At the LDA level, BaCr₂O₅ in Pmmn, orthorhombic (+4.5% [001] uniaxial strain) shows a largest local magnetic moment (spin contribution) of 1.719 μB.

According to HSE06, C₂Pb₂Ta₃Ti in P3m1, trigonal has a formation energy from the elements of -0.40 eV per atom.

At the AM05 level, CdNi₃ in I4/mmm, tetragonal (non-spin-polarized) (remark: doubtful: it includes the strain energy of another functional's geometry) shows a total energy minus that of the run with ferromagnetic starting moments of 6.89 meV per Ni atom.

According to r2SCAN+D3(BJ), ordered Hf₁.₅Ti₀.₅O in C2/m, monoclinic has a density of states within about 0.4 eV of the Fermi energy of 0.376 states/eV per atom.